Simulation summary

Crystal  Symmetry  Method  Result
Na2O6SnTe  No. 182  r²SCAN+rVV10  cohesive energy 4.26 eV per atom
tungsten gallium carbide (W5Ga2C4)  No. 187  r²SCAN  cohesive energy 6.99 eV per atom; DOS at EF 0.238 per eV per atom
MoN2 (molybdenum dinitride)  No. 160  r²SCAN+rVV10  cohesive energy 4.89 eV per atom